First-principles data

[HSE06 ΔSCF] Si(001)/SiO₂/HfO₂ stack, added Br atom (bonded to 1 Si at 2.24 Å; 0.4 Å into the amorphous SiO2 from the Si/SiO2 interface at the channel's upper face) at a Si dangling bond (backed by two Si and one O) with added Br (charge 0; 0.2 Å into the Si from the Si/SiO2 interface at the channel's upper face) in a stack (remark: atoms' shifts narrowly missed their lab check; one small model of the interface): Br 3d5/2 core-level binding energy referenced to the Si VBM, calibrated against one measured line = 68.60 eV
[r2SCAN+rVV10] adsorbed C₂H₂ on amorphous HfO₂ at an OH coverage of 6.7 groups per nm², intact molecule, surface coverage 0.84 nm^-2 (remark: one small patch, and a learned potential made the glass): E_def(surface) = 0.06 eV, deformation energy of the adsorbate = 0.00 eV, interaction energy of the deformed adsorbate and surface = -0.64 eV, change in nonlocal dispersion energy on adsorption = -0.22 eV, ΔE_ZPE on adsorption = 0.04 eV, ω_max of the adsorbate (harmonic) = 3469 cm⁻¹